Simulation summary

| compound | space group | case | method | result |
|---|---|---|---|---|
| Zn₃SeS₂ | Cc, #9 | Hᵢ defect | the study of a defect (r2SCAN, against HSE06's band edges) | defect's formation energy in mid-gap, under the growth that favours it 2.06 eV |
| HfGeO₄ | I4₁/a, #88 | Agᵢ defect | the study of a defect (r2SCAN, against HSE06's band edges) | defect's formation energy in mid-gap, under the growth that favours it 6.58 eV; mid-gap cost of interstitial Ag from its element 6.58 eV |
| BeCu₂SiTe₄ | Pmn2₁, #31 | Hᵢ defect | the study of a defect (r2SCAN+rVV10, against HSE06's band edges) | defect's formation energy in mid-gap, under the growth that favours it 1.41 eV |
| Mg₃SiTe | R3̄m, #166 | Hᵢ defect | the study of a defect (r2SCAN+rVV10, against HSE06's band edges) | defect's formation energy in mid-gap, under the growth that favours it 1.47 eV |
| Zn₄Te₃Se | P4̄3m, #215 | Li_Zn defect | the study of a defect (r2SCAN+rVV10, against HSE06's band edges) | defect's formation energy in mid-gap, under the growth that favours it 0.01 eV |
| InCdSbTe | R3m, #160 | Hᵢ defect | the study of a defect (r2SCAN, against HSE06's band edges) | defect's formation energy in mid-gap, under the growth that favours it 1.34 eV |
| Ga₂SiSe | I4̄2d, #122 | Cd_Ga defect | the study of a defect (r2SCAN, against HSE06's band edges) | defect's formation energy in mid-gap, under the growth that favours it 0.89 eV |
| RbK2Tl2In2I7 | I4/mmm | interstitial H | the study of a defect (r2SCAN, against HSE06's band edges, with one trapped carrier's self-interaction removed) | defect's formation energy in mid-gap, under the growth that favours it 1.52 eV |
| CuBe2GaTe4 | I-4 | interstitial H | the study of a defect (r2SCAN+rVV10, against HSE06's band edges) | defect's formation energy in mid-gap, under the growth that favours it 2.04 eV |
| Cd₂MgSe₂S | Cmc2₁, #36 | As_Se defect | the study of a defect (r2SCAN+rVV10, against HSE06's band edges) | defect's formation energy in mid-gap, under the growth that favours it 1.20 eV |
| Zn2Ni3O8 | C2/m | Co on Ni's site | the study of a defect (r2SCAN, against HSE06's band edges) | defect's formation energy in mid-gap, under the growth that favours it 0.23 eV |
| Al₂Mg₂Te₂SeS₂ | P3̄m1, #164 | Li_Mg defect | the study of a defect (r2SCAN+rVV10, against HSE06's band edges, with one trapped carrier's self-interaction removed) | defect's formation energy in mid-gap, under the growth that favours it 0.81 eV |
| SnZr₂O₅ | C2/c, #15 | N_O defect | the study of a defect (r2SCAN+rVV10, against HSE06's band edges) | defect's formation energy in mid-gap, under the growth that favours it 1.60 eV |
| GaBe₂AgTe₄ | I4̄, #82 | Hᵢ defect | the study of a defect (r2SCAN, against HSE06's band edges) | defect's formation energy in mid-gap, under the growth that favours it 1.97 eV |
| B2AsP | Pna21 | interstitial H | the study of a defect (r2SCAN, against HSE06's band edges) | defect's formation energy in mid-gap, under the growth that favours it 2.86 eV |
| PbSi₂O₅ | P2₁/c, #14 | N_O defect | the study of a defect (r2SCAN, against HSE06's band edges) | defect's formation energy in mid-gap, under the growth that favours it 2.65 eV |
| TiMg₂GeO₆ | R3, #146 | Fᵢ defect | the study of a defect (r2SCAN, against HSE06's band edges) | defect's formation energy in mid-gap, under the growth that favours it 3.67 eV; mid-gap cost of interstitial F from its element 0.47 eV |
| HgAgLaCaO₄ | P2/c, #13 | Na_Ca defect | the study of a defect (r2SCAN, against HSE06's band edges, with one trapped carrier's self-interaction removed) | defect's formation energy in mid-gap, under the growth that favours it 0.14 eV |
| GeSi₃C₄ | Pmn2₁, #31 | B_C defect | the study of a defect (r2SCAN+rVV10, against HSE06's band edges) | defect's formation energy in mid-gap, under the growth that favours it 1.47 eV |
| InBe₂LiTe₄ | I4̄, #82 | Na_Be defect | the study of a defect (r2SCAN, against HSE06's band edges) | defect's formation energy in mid-gap, under the growth that favours it 0.87 eV |
| AlSi₄C₄N | P3m1, #156 | Cuᵢ defect | the study of a defect (r2SCAN, against HSE06's band edges) | defect's formation energy in mid-gap, under the growth that favours it 4.01 eV; mid-gap cost of interstitial Cu from its element 4.01 eV |
| Se₄S | C2, #5 | Hᵢ defect | the study of a defect (r2SCAN+rVV10, against HSE06's band edges) | defect's formation energy in mid-gap, under the growth that favours it 1.20 eV |
| Li3Zn4In2AlS10 | P1 | P on S's site | the study of a defect (r2SCAN+rVV10, against HSE06's band edges, with one trapped carrier's self-interaction removed) | defect's formation energy in mid-gap, under the growth that favours it 0.46 eV |
| Mg₂GeO₄ | P4₁22, #91 | Clᵢ defect | the study of a defect (r2SCAN, against HSE06's band edges) | defect's formation energy in mid-gap, under the growth that favours it 5.37 eV; mid-gap cost of interstitial Cl from its element 4.17 eV |
| CdAg₂SiSeS₃ | Cm, #8 | P_S defect | the study of a defect (r2SCAN, against HSE06's band edges) | defect's formation energy in mid-gap, under the growth that favours it 1.00 eV |
| CuAu-ordered AlCuS₂ | - | Be_Al defect | the study of a defect (r2SCAN+rVV10, against HSE06's band edges) | defect's formation energy in mid-gap, under the growth that favours it -0.29 eV |
| ZnCaO₂ | R3̄m, #166 | Auᵢ defect | the study of a defect (r2SCAN, against HSE06's band edges) | defect's formation energy in mid-gap, under the growth that favours it 4.15 eV; mid-gap cost of interstitial Au from its element 4.15 eV |
| CsInS2 | C2/c | Zn on In's site | the study of a defect (r2SCAN, against HSE06's band edges) | defect's formation energy in mid-gap, under the growth that favours it 0.47 eV |
| Nb₂Sn₂O₇ | C2/c, #15 | N_O defect | the study of a defect (r2SCAN+rVV10, against HSE06's band edges, with one trapped carrier's self-interaction removed) | defect's formation energy in mid-gap, under the growth that favours it 1.90 eV |
| TaLiO₂ | P6₃/mmc, #194 | Hᵢ defect | the study of a defect (r2SCAN+rVV10, against HSE06's band edges) | defect's formation energy in mid-gap, under the growth that favours it 2.80 eV; formation energy of interstitial H⁺ at the valence-band top 1.45 eV |
| Ca₄P₂O | I4/mmm, #139 | Hᵢ defect | the study of a defect (r2SCAN, against HSE06's band edges) | defect's formation energy in mid-gap, under the growth that favours it 1.21 eV; formation energy of interstitial H⁺ at the valence-band top 0.18 eV |
| Zn4Ga3Al5O16 | P2 | interstitial Au | the study of a defect (r2SCAN, against HSE06's band edges) | defect's formation energy in mid-gap, under the growth that favours it 6.14 eV; mid-gap cost of interstitial Au from its element 6.14 eV |